DFT results

When a surface Hf atom (bonded to 5 O, and to N of the adsorbate; 0.8 Å below the adsorbate-free surface's top heavy atom) beside intact adsorbed HNMe2 on clean monoclinic HfO2(001) surface (coverage 0.95 per nm²) is calculated with HSE06 ΔSCF on r2SCAN+rVV10 geometries (remark: its lab check passed, but had no case like this; the surface is metastable, as it has a lower form; its calibration, in a metal, may not carry over; less sure for a transition metal in a compound), the Hf 4f7/2 core ionization energy (relative to the vacuum level of the surface with no adsorbate, calibrated using one experimental peak) is 22.10 eV.